Calculated properties

Crystal	Symmetry	System	Functional	Remark	Energy of substitution [eV]
BaBr3Rb	Pmmn	strontium on the rubidium site, 1 out of 6	r2SCAN	-	0.59
Hf5N6Ti	P-6m2	bismuth on the hafnium site (site 3 of 3), 1 out of 20	PBEsol	-	7.08
LaZnC	C2/m	Ni substituting for Zn, 1 in 8	SevenNet-0 (machine-learned potential)	-	0.27
OsSc6Te2	P-62m	phosphorus on the tellurium site, 1 out of 6	PBEsol	-	-0.32
Th3P4-type La3Se4	-	zirconium on the lanthanum site, 1 out of 12	PBEsol	-	2.23
ordered Cd0.6Hg0.4S0.6Se0.4	C2	indium on the mercury site, 1 out of 6	PBEsol	-	-0.33
Mg2P2Pd5	P4/mmm	silver on the palladium site (14-fold site), 1 out of 20	PBEsol	-	0.66
LaO2	Immm	zirconium on the lanthanum site, 1 out of 10	AM05	doubtful: it includes the strain energy of another functional's geometry	1.13